Calculated properties

According to r²SCAN+rVV10//rev-vdW-DF2, the reaction NiCp(NO)* → Ni(cyclo[CCHCHCHCH])(NO)* + H* on Ni/Si-terminated NiSi(111) precovered with 2.6 Si per nm² (1.16 nm² cell) (remark: the same calculation in rev-vdW-DF2 missed its lab check on clean surfaces' barriers; it binds differently on the clean surface) has a transition-state destabilisation relative to the clean surface, both energies referenced to the gas (positive = less stable) of 0.68 eV.

At the r²SCAN+rVV10//rev-vdW-DF2 level, HCOOH* → COOH* + H* on Ir(111) at an hfac precoverage of 1.9 nm⁻² (1.61 nm² cell, hfac: hexafluoroacetylacetonate) (remark: the same calculation in rev-vdW-DF2 missed its lab check on clean surfaces' barriers; any barrier to entering the layer is left out) shows an apparent activation energy relative to the gas-phase reactant of -0.35 eV.

According to LDA, perovskite BaTiO3 with 1 Mg for Ti and 1 W for Ti in 8 formula units (lowest arrangement found, stress-free, space group Cm, pseudocubic axes a ≤ b ≤ c, single domain at 0 K and fixed strain) (remark: the same calculation in r2SCAN+rVV10 missed its lab check; the cell is polar, so this may be a frozen ferroelectric's response) has an isotropic average of the static dielectric tensor of 99.9, a static relative permittivity along the a axis of 119, a static dielectric tensor component ε_bb of 119 and a static dielectric constant along c of 61.5.

According to r2SCAN, an H atom (neighbours In at 1.73 Å (which has 4 O); nearest O at 2.43 and 2.69 Å) at an O vacancy holding two H (charge 0; as two H on metals; the missing O was bonded to 3 In; nearest metals In at 1.9 Å, In at 2.1 Å, In at 2.3 Å, In at 3.1 Å and Ga at 3.4 Å) in amorphous In-Ga-Zn-O (In:Ga:Zn = 2:1:1) (remark: such values missed their lab check, which had only other elements; a learned potential made the glass) has a C_Q(²H) of 0.058 MHz and an EFG asymmetry parameter η of 0.06.

At the RPBE at r²SCAN's lattice level, Mg on Al's site next to interstitial H in rhombohedral LaAlO3 (R-3c) (charge 0, C1 symmetry, local vibrational mode: the 3rd highest of 4, a bend or wag of H across its bond to O) (remark: may depend on the cell's size and k-points) shows a vibrational frequency in the harmonic approximation of 1130 1/cm.

According to r2SCAN, a Ga vacancy with added 3 H near the interface of Si3N4 on the polar faces of Al0.25Ga0.75N (3.2 Å into the Al0.25Ga0.75N from interface 1, the metal face, (0001), of Al0.25Ga0.75N against Si3N4) (remark: one site in one model; not checked against measurements) has a reaction energy ΔE of passivation by atom exchange with H2 molecules, for a Fermi level in the middle of the Al0.25Ga0.75N band gap (ΔE < 0 if exothermic) of -6.42 eV.

According to r²SCAN+rVV10 on rescaled PBEsol geometries, atomic silicon adsorbed on the (111) surface of Cu (copper) (#225) (unreconstructed, with the A step (close-packed, with a square microfacet), on the vicinal (557) surface with terraces 12.4 Å wide, one Si per 7.6 Å of step, with Si at the step, bonded to 2 Cu of the step's foot, 2 Cu of the step's edge and 1 Cu of the terrace) (remark: not checked against measurements) has a ΔE vs. lowest-energy terrace site of -1.05 eV.

According to HSE06 on r²SCAN geometries, an Sr atom inserted into amorphous AlN (Fermi level at mid-gap) (remark: not checked against measurements; a learned potential made the glass) has a stable charge state q of 2 e.

At the r²SCAN ΔSCF on r²SCAN+rVV10 geometries level, a surface Pd atom (bonded to 9 Pd, and to C and Al of the adsorbate; 0.2 Å above the adsorbate-free surface's top heavy atom) beside the adsorbed product of the step AlMe3 → AlMe2* + Me* on clean Pd(111) surface (coverage 0.95 per nm²) (remark: its lab check passed, but had no case like this; the product may have lower forms) shows a Pd 3d5/2 core-level binding energy relative to E_F (calibrated against one experimental peak) of 336.00 eV, a Pd 3d5/2 BE shift from the substrate signal of 0.91 eV, an initial-state part of BE(Pd 3d5/2) − BE(substrate Pd 3d5/2) of 0.55 eV and a final-state term of ΔE_B(Pd 3d5/2) relative to the substrate peak of 0.36 eV.

According to r²SCAN+rVV10, the removal of one surface atom as TiO2(g) on rearranged bare-surface C54-TiSi2(001) with 11.5 O atoms per nm² adsorbed (1.57 nm² cell) (remark: not checked against measurements; a rebuilt layer, which a real surface needn't reach; an upper bound; r2SCAN+rVV10's magnetism here may be an artefact) has an energy required for removal at the least strongly held site found, any ligands being taken from the surface of 7.95 eV.

According to r²SCAN+rVV10, the band of the antisymmetric deformation of CH3 bonded to three Ru (2 modes per cell) at the reacting site after the step NMe2* → NMe* + CH3* (earlier: NMe2 is adsorbed alone) on clean Ru(0001) surface (1.0 nm² cell) (remark: not checked against measurements; the product may have lower forms) has an IR intensity per cell from the dynamic dipole normal to the surface of 0.0 km/mol.

At the DD-PBE0 on HSE06 geometries level, Ta on Hf's site next to Zr on Hf's site in HfO2 (Pca21) (charge 0, spin 1/2, about C1 symmetry, nucleus: Ta with 7 O at 2.02 to 2.26 Å, part of the defect and with the most spin) (remark: transition-metal guests' couplings missed their lab check; the electron may be partly the host's own; the orbital term is left out, and may be large; the isotropic part lacks core polarization) shows an A_dip(¹⁸¹Ta) (A∥ = A_iso + 2A_dip) of -75.1 MHz.